First-principles data

| Formula | Symmetry | System | Theory | Remark | Result |
|---|---|---|---|---|---|
| SbTe | P-3m1 | Co substituting for Sb (site 1 of 3), 1 in 18 | PBE0 | doubtful | calculated HOMO-LUMO gap 0.000 eV; net spin magnetisation per cell 0.500 μB; maximum local spin moment 1.205 μB |
| Sc₂FeCo₃ | R3̄m, #166 | - | PBEsol+DMFT | - | largest persistent d-electron local moment in the paramagnet 1.439 μB; largest instantaneous d-shell moment m_inst 2.179 μB |